First-principles data

Formula	Space group	Case	expt.	Theory	Remark	Theoretical band gap E_g [eV]
LaSeCl	#59	-	-	rev-vdW-DF2	doubtful: two programs disagree under rev-vdW-DF2	2.27
ordered Cd₀.₅Zn₀.₅Te	#160	-3% biaxial strain in the (0001) plane	-	vdW-DF-cx+U	-	0.77
AlAsSiS	#156	+1% biaxial strain in the (0001) plane	-	rMGGAC	-	1.75
Fe₆PtPdNi₂	#99	-1.5% biaxial strain in the (001) plane	-	HISS	-	0.00
TaPt3	Pm-3m	-	-	DFT-LDA	-	0.00
FeMn₄Ni₄	#139	-	-	GGA-PBEsol	not the ground state; doubtful	0.00
HgCl2	Pnma	+4.5% biaxial strain in the (100) plane	unstrained HgCl2 (Pnma): band gap 4.4 eV	GW (G0W0@PBE)	-	5.43
PbBi2S4	R-3m	-	-	AK13	-	1.81
alpha-carbon tetrafluoride	-	-	-	DD-RSH-CAM	-	17.98
Hf₂ReS₃Se₃	#8	-0.5% biaxial strain in the (001) plane	-	HSE06+D3(BJ)	-	0.00
NaSbV₄O₁₂	#2	+3% biaxial strain in the (001) plane	-	HSE06 hybrid DFT	-	2.54
ordered InP₀.₅As₀.₅	#164	P-3m1 order with 12% unlike pairs	-	r2SCAN meta-GGA	-	0.00
AgIn₃N₂Se₂	#115	-	-	LAK	-	0.00
ordered TiI₂.₅Br₀.₅	#8	-	-	r2SCAN+rVV10	-	0.43
Fe₂C (diiron carbide)	#140	at 12 GPa	-	r2SCAN meta-GGA	-	0.00
Cd₂SnO₄ (cadmium stannate)	#12	-	-	HSE06 hybrid DFT	-	1.92
In2Si2O7	C2/m	-	-	AM05	-	3.04
Cd₄Sb₂Se	#139	-	-	BEEF-vdW	-	0.00
Li₅Ir₆Al	#71	-	-	r2SCAN meta-GGA	-	0.00
Mo₂Ni₃Au₃	#59	-	-	PBEsol+DMFT	-	0.00
La₂SeO₅	#39	-	-	r2SCAN+D3(BJ)	-	3.88
Sr₃Sb₂O₈	#166	+2% biaxial strain in the (0001) plane	-	evGW@r2SCAN	-	5.64
ordered Zr₀.₅Ti₀.₅Si₀.₅Ge₀.₅	#47	-	-	GGA-PBEsol	-	0.00
Mg₂LaBiO₆	#146	R3 order with 25% unlike pairs	-	HSE12s	-	3.48